formula & symmetry & method & remark & result \\
\hline
Zr4CoSi & P4/mcc & r2SCAN & - & mean spins by Hirshfeld partitioning (Co) 0.48 μB \\
Ni₂FeSe₄ & C2/m & r2SCAN & - & mean spins by Hirshfeld partitioning (Fe) 3.28 μB \\
La₁₂Co₆Ag & Im3̄ & r2SCAN & - & mean spins by Hirshfeld partitioning (Co) 0.80 μB \\
Y₂NbCo₂ & Immm & r2SCAN & With all its spins parallel, the crystal lies 10 meV per spin above this order in r2SCAN, which is far less than in the model. So its spins don't follow the model, and none of these values can be relied on & mean spins by Hirshfeld partitioning (Co) 0.82 μB \\
ScNbFe₂ & Fm3̄m & r2SCAN & - & mean spins by Hirshfeld partitioning (Fe) 1.65 μB \\
TiVCu₄Zn₂ & P4/mmm & r2SCAN & - & mean spins by Hirshfeld partitioning (V) 1.71 μB \\
LaZr₂Co₂ & I4/mmm & r2SCAN & The state that began with all its spins parallel has lost its moments, and lies 2.3 meV per spin above this order in r2SCAN, which is far less than parallel spins do in the model. So its spins don't follow the model, and none of these values can be relied on & mean spins by Hirshfeld partitioning (Co) 0.56 μB \\
Sc₂Hf₃Fe₂ & C2/m & r2SCAN & - & mean spins by Hirshfeld partitioning (Fe) 1.24 μB \\
VNiRh₂ & P4/mmm & r2SCAN & - & mean spins by Hirshfeld partitioning (V) 0.49 μB \\
Sc₆FeGe₂ & P6̄2m & r2SCAN & - & mean spins by Hirshfeld partitioning (Fe) 2.24 μB \\
Y₂ZrCo₂ & P4/mbm & r2SCAN & - & mean spins by Hirshfeld partitioning (Co) 0.93 μB \\
Cu₂CrTe₄ & P4̄2m & r2SCAN & - & mean spins by Hirshfeld partitioning (Cr) 2.30 μB \\
Nb₄Mo₃Mn & P4/mmm & r2SCAN & With all its spins parallel, the crystal lies 31 meV per spin above this order in r2SCAN, which is far more than in the model. So its spins don't follow the model, and none of these values can be relied on & mean spins by Hirshfeld partitioning (Mn) 2.55 μB \\
Ti6MnIn2 & P-62m & r2SCAN & - & mean spins by Hirshfeld partitioning (Mn) 2.27 μB \\
MgZrCo & Cmcm & r2SCAN & With all its spins parallel, the crystal lies 15 meV per spin above this order in r2SCAN, which is far less than in the model. So its spins don't follow the model, and none of these values can be relied on & mean spins by Hirshfeld partitioning (Co) 0.88 μB \\